Calculated properties

## Sr2Pt2In (Immm, No. 71)
r2SCAN results
shear modulus: 29.0 GPa
Young's modulus: 76.5 GPa
Poisson ratio: 0.32
density: 8.96 g/cm³
hydrostatic bulk modulus: 68.4 GPa
universal anisotropy index: 0.34

## Sr2Ir3O8 (C2/m, No. 12)
r2SCAN results
shear modulus: 40.8 GPa
Young's modulus: 111 GPa
Poisson ratio: 0.36
density: 8.02 g/cm³
hydrostatic bulk modulus: 124 GPa
universal anisotropy index: 1.3

## Fe5CoRh2 (I4/mmm, No. 139)
r2SCAN results
shear modulus: 111 GPa
Young's modulus: 281 GPa
Poisson ratio: 0.27
density: 9.05 g/cm³
hydrostatic bulk modulus: 207 GPa
universal anisotropy index: 0.22

## lithium uranate (Pnma, No. 62)
r2SCAN results
shear modulus: 43.6 GPa
Young's modulus: 111 GPa
Poisson ratio: 0.27
density: 6.44 g/cm³
hydrostatic bulk modulus: 80.4 GPa
universal anisotropy index: 0.59

## C8H8Cl2O4S (P-1, No. 2)
r2SCAN+rVV10 results
shear modulus: 7.2 GPa
Young's modulus: 18.4 GPa
Poisson ratio: 0.27
density: 1.80 g/cm³
hydrostatic bulk modulus: 12.4 GPa
universal anisotropy index: 1.4

## Rb2Se3 (Cmc21)
r2SCAN+rVV10 results
shear modulus: 10.0 GPa
Young's modulus: 25.3 GPa
Poisson ratio: 0.26
density: 4.10 g/cm³
hydrostatic bulk modulus: 17.4 GPa
universal anisotropy index: 0.22

## LaRhIrSnP (P4/nmm, No. 129)
r2SCAN results
shear modulus: 69.3 GPa
Young's modulus: 181 GPa
Poisson ratio: 0.30
density: 10.3 g/cm³
hydrostatic bulk modulus: 153 GPa
universal anisotropy index: 0.27

## Ba4GeSi (R-3m)
r2SCAN results
shear modulus: 11.8 GPa
Young's modulus: 30.2 GPa
Poisson ratio: 0.27
density: 4.21 g/cm³
hydrostatic bulk modulus: 22.3 GPa
universal anisotropy index: 1.2

## Sr4CuIn3 (Pmm2, No. 25)
r2SCAN results
shear modulus: 14.7 GPa
Young's modulus: 37.2 GPa
Poisson ratio: 0.26
density: 4.57 g/cm³
hydrostatic bulk modulus: 25.3 GPa
universal anisotropy index: 0.86

## Mg6RhIn (R-3m, No. 166)
r2SCAN results
shear modulus: 17.9 GPa
Young's modulus: 48.7 GPa
Poisson ratio: 0.36
density: 3.90 g/cm³
hydrostatic bulk modulus: 58.5 GPa
universal anisotropy index: 27

## AgInBr4 (P-42c, No. 112)
r2SCAN+rVV10 results
shear modulus: 3.1 GPa
Young's modulus: 8.7 GPa
Poisson ratio: 0.38
density: 4.55 g/cm³
hydrostatic bulk modulus: 12.2 GPa
universal anisotropy index: 0.55

## LaY2In2 (P4/mbm, No. 127)
r2SCAN results
shear modulus: 28.4 GPa
Young's modulus: 72.0 GPa
Poisson ratio: 0.27
density: 6.07 g/cm³
hydrostatic bulk modulus: 52.0 GPa
universal anisotropy index: 0.14

## Mg2FeRuAs2 (C2/m, No. 12)
r2SCAN results
shear modulus: 44.0 GPa
Young's modulus: 115 GPa
Poisson ratio: 0.31
density: 5.92 g/cm³
hydrostatic bulk modulus: 99.3 GPa
universal anisotropy index: 0.13

## LaCoSi (P4/nmm)
r2SCAN+rVV10 results
shear modulus: 35.7 GPa
Young's modulus: 88.7 GPa
Poisson ratio: 0.24
density: 6.35 g/cm³
hydrostatic bulk modulus: 51.7 GPa
universal anisotropy index: 2.5

## BaMnSnF6 (P3)
r2SCAN+U results
shear modulus: 22.6 GPa
Young's modulus: 58.9 GPa
Poisson ratio: 0.31
density: 5.05 g/cm³
hydrostatic bulk modulus: 49.2 GPa
universal anisotropy index: 0.29

## La2CoB10 (Pbam, No. 55)
r2SCAN results
shear modulus: 162 GPa
Young's modulus: 378 GPa
Poisson ratio: 0.17
density: 5.46 g/cm³
hydrostatic bulk modulus: 189 GPa
universal anisotropy index: 0.21